1. CaY<sub>6</sub>Te<sub>8</sub> (space group Fm-3m): r2SCAN+rVV10 density 5.74 g/cm³, energy above competing phases 24 meV/atom, cohesive energy 4.88 eV/atom, states at Fermi level 0.32 per eV per atom
2. Ba2SrTi2O7 (space group I4/mmm): r²SCAN density 5.69 g/cm³, energy above competing phases 10 meV/atom, cohesive energy 6.27 eV/atom
3. KGe<sub>3</sub>As<sub>3</sub> (space group Pnma): r²SCAN density 4.25 g/cm³, energy above competing phases 18 meV/atom, cohesive energy 3.26 eV/atom
4. NbRhGe (space group Pnma): r²SCAN density 9.66 g/cm³, energy above competing phases -109 meV/atom, cohesive energy 5.92 eV/atom, states at Fermi level 0.20 per eV per atom
5. ThZrRe<sub>4</sub> (space group P-3m1), without spin polarization: r²SCAN density 15.95 g/cm³, cohesive energy 7.19 eV/atom, states at Fermi level 0.858 per eV per atom
6. BaAlGe (space group P-6m2): r2SCAN+rVV10 density 4.67 g/cm³, energy above competing phases -19 meV/atom, cohesive energy 3.93 eV/atom, states at Fermi level 0.46 per eV per atom
7. Ba<sub>3</sub>SrZrN<sub>4</sub> (space group P-1), without spin polarization: r²SCAN density 5.52 g/cm³, cohesive energy 4.69 eV/atom
8. TiIr31 (space group Pm-3m), no spin: r²SCAN density 21.92 g/cm³, cohesive energy 7.13 eV/atom, states at Fermi level 0.872 per eV per atom
9. Ca3MgTe4 (space group P4/mmm): r2SCAN+rVV10 density 4.44 g/cm³, energy above competing phases 36 meV/atom, cohesive energy 3.98 eV/atom
10. B3 AlSb: r2SCAN+rVV10 density 4.23 g/cm³, cohesive energy 3.50 eV/atom; vs experimental value: density = 4.26 g/cm³ (300 K), cohesive energy = 652 kJ/mol, or 3.38 eV per atom (heats of formation)
11. BaAg<sub>2</sub>S<sub>2</sub> (space group P-3m1), without spin polarization: r2SCAN+rVV10 density 5.86 g/cm³, cohesive energy 4.00 eV/atom
12. BaTb<sub>2</sub>PdO<sub>5</sub> (space group P4/mbm): r²SCAN density 8.47 g/cm³, energy above competing phases -9 meV/atom
13. ZnSnBiAs (space group R3m): r2SCAN+rVV10 density 6.56 g/cm³, energy above competing phases 154 meV/atom, cohesive energy 2.66 eV/atom, states at Fermi level 0.26 per eV per atom
14. LaPt3Zn2 (space group P6/mmm): r²SCAN density 13.17 g/cm³, energy above competing phases -33 meV/atom, cohesive energy 4.91 eV/atom, states at Fermi level 0.39 per eV per atom
15. MgSnSb<sub>2</sub> (space group I-42d): r²SCAN density 4.61 g/cm³, energy above competing phases 6 meV/atom, cohesive energy 2.73 eV/atom
16. In<sub>5</sub>As<sub>3</sub>Se<sub>3</sub> (space group P31m): r²SCAN density 5.27 g/cm³, energy above competing phases 23 meV/atom, cohesive energy 3.07 eV/atom